Simulation summary

Q: What does DFT (PBEsol) give for AgSnF6 (P-1) (-1.5% equibiaxial strain in (001)) (remark: without LO-TO splitting)?
A: The ω_max(Γ) is 581 cm⁻¹.

Task: estimate the PET-MAD-S 1.6 (machine-learned potential) result for BeHg3Te4 (P-4m2).
Answer: G_VRH 16.32 GPa, VRH Young's modulus 43.50 GPa, elastic stiffness c11 67.68 GPa, elastic stiffness c12 22.97 GPa, elastic stiffness c13 37.01 GPa and elastic stiffness c33 60.48 GPa

Q: What does HSE06 hybrid DFT give for BaPtZn (P6_3/mmc) (under uniaxial strain of +2% in the [11-20] direction)?
A: The V/N is 27 Å^3/atom.

Q: What does DFT (PBEsol) give for ordered GaP0.25As0.75 (I-42m)?
A: The Debye temperature (elastic) is 354.0 K.

Q: What does HSE06+D3(BJ) give for SnPtS4 (P-3m1) (+4.5% uniaxial strain along [1-100], other dimensions held)?
A: The calculated lowest direct band-gap energy E_dir is 2.065 eV.

Q: What does HSE06 hybrid DFT give for Pb4CdS3Se2 (R3m)?
A: The softest optical mode frequency at q = 0 (negative if unstable) is 31.19 cm⁻¹.

Task: estimate the HSE06 hybrid DFT result for Cd2Si2PSb3 (C2).
Answer: calculated lowest direct band-gap energy E_dir 1.077 eV

Q: What does PET-OMat-S (machine-learned potential) give for chalcopyrite CuTlSe2 (in the CuInSe2 lattice) (remark: without LO-TO splitting)?
A: The ω_max(Γ) is 207 cm⁻¹.

Task: estimate the r²SCAN+rVV10 result for ZrTaSnS6 (P3m1) (external pressure of 3 GPa).
Answer: electronic density of states near the Fermi level (within about 0.2 eV) 0.269 states/eV per atom

Q: What does rVV10 give for SiTe (Cmc2_1) (under biaxial strain of -3% in the (010) plane, other dimensions fixed)?
A: The E(ε) − E(0) is 18.30 meV atom⁻¹ and the mean in-plane normal stress in the tension-positive convention is -3.485 GPa.

Task: estimate the DFT (PBEsol) result for ordered PtS0.5Se0.5 (P-4m2) (uniaxial [110] strain of -3%, laterally clamped) (remark: without LO-TO splitting).
Answer: ω_max(Γ) 451 cm⁻¹

Q: What does HSE06 hybrid DFT give for Ba4BiTe2Br (I4/mmm)?
A: The calculated bandgap energy is 1.1 eV.

Q: What does r2SCAN meta-GGA give for YAlH6 (R-3m)?
A: The electronic density of states near the Fermi level (within about 0.2 eV) is 0.024 states/eV per atom.

Task: estimate the EAM (force field) result for L10 FePt (P4/mmm) (remark: without LO-TO splitting).
Answer: ω_max(Γ) 232 cm⁻¹

Task: estimate the DFT-LDA result for V2Fe (P-3m1) (external pressure of 7.5 GPa).
Answer: electronic density of states near the Fermi level (within about 0.2 eV) 0.587 states/eV per atom

Task: estimate the MACE-MPA-0 (machine-learned potential) result for BiSb3Ge2O10 (P1).
Answer: G_VRH 18.89 GPa, VRH Young's modulus 48.11 GPa, highest Γ-point phonon frequency of the simulation cell 781.9 cm⁻¹, νH 0.273, polycrystalline P-wave velocity 3.219 km s⁻¹ and transverse sound velocity vt of the polycrystalline aggregate 1.798 km s⁻¹

Task: estimate the PET-OMat-S (machine-learned potential) result for Bi-I (under biaxial strain of +1.6% in the (11-20) plane, other dimensions fixed).
Answer: softest optical mode frequency at q = 0 (negative if unstable) 79.49 cm⁻¹

Task: estimate the r2SCAN meta-GGA result for ZrNi2In (P6_3/mmc).
Answer: density 8.447 g/cm3, mean distance to the closest neighbouring atom 2.594 angstrom, cell length a 4.289 angstrom, lattice parameter c 7.984 angstrom and ⟨dNN⟩ (In site, 6-fold coordination) 2.581 angstrom

Task: estimate the r2SCAN meta-GGA result for TiSiO4 (F-43m).
Answer: heat of formation -3.1 eV atom⁻¹

Task: estimate the SevenNet-0 (machine-learned potential) result for Hf2CN4 (P-3m1).
Answer: bulk elastic modulus 160 GPa

Q: What does HSE12s give for CrPbS2 (R-3m)?
A: The calculated bandgap energy is 0.0 eV.

Q: What does r2SCAN meta-GGA give for Pt2AuCu (P4/mmm) (on the lattice of Ni2AuCu)?
A: The mean distance to the closest neighbouring atom is 2.604 angstrom and the ⟨dNN⟩ (Pt site, 12-fold coordination) is 2.605 angstrom.

Q: What does DFT (PBEsol) give for ScCuRhSi2 (I-4m2)?
A: The electronic density of states near the Fermi level (within about 0.2 eV) is 0.637 states/eV per atom, the G_VRH is 56.92 GPa, the VRH Young's modulus is 151.9 GPa, the elastic stiffness c11 is 198.2 GPa, the elastic stiffness c12 is 102.3 GPa and the elastic stiffness c13 is 138.2 GPa.

Task: estimate the SCAN result for Zn3Al (P-6m2).
Answer: V/N 15 Å^3/atom

Q: What does PET-MAD-S 1.6+D3(BJ) (machine-learned potential) give for Na3Sc2AlSb3H3 (R3)?
A: The heat of formation is -0.5 eV atom⁻¹.

Q: What does r2SCAN meta-GGA give for Sn5GeSe6 (C2/m)?
A: The heat of formation is -0.4 eV atom⁻¹.

Q: What does HSE06 hybrid DFT give for VTiSn2C4 (P3m1)?
A: The heat of formation is 0.5 eV atom⁻¹.

Q: What does DFT (PBEsol) give for BaNb2O6 (C2/m)?
A: The G_VRH is 40.58 GPa, the VRH Young's modulus is 105.6 GPa, the νH is 0.301, the polycrystalline P-wave velocity is 5.336 km s⁻¹ and the transverse sound velocity vt of the polycrystalline aggregate is 2.845 km s⁻¹.

Q: What does HISS give for Zr2CN (I4_1/amd) (in the Ti2CN lattice)?
A: The calculated bandgap energy is 0.0 eV.

Q: What does DFT (PBEsol) give for YPdSi2 (R-3m) (remark: without LO-TO splitting)?
A: The ω_max(Γ) is 312 cm⁻¹.

Q: What does LAK give for Li2PbCl4 (C2/m)?
A: The directionally averaged hole effective mass (harmonic mean) is 1.460 m_e.

Task: estimate the HSE06 hybrid DFT result for AlCoRuNi (Pmmm) (remark: doubtful).
Answer: softest optical mode frequency at q = 0 (negative if unstable) 154.1 cm⁻¹